DFT results

- α-cristobalite SiO2(101) with 4.9 single silanols per nm², reaction O-Ta(OEt)4* + H2O → O-Ta(OH)(OEt)3* + EtOH (co-reactant's ligand exchange; following O-H* + Ta(OEt)5 → O-Ta(OEt)4* + EtOH; the grafted Ta is bonded to one O and one OH of the surface), 1.63 nm² cell: r²SCAN+rVV10 (remark: charges from the smooth valence density) Bader atomic charge on the reacting Ta centre at the saddle point 2.97 e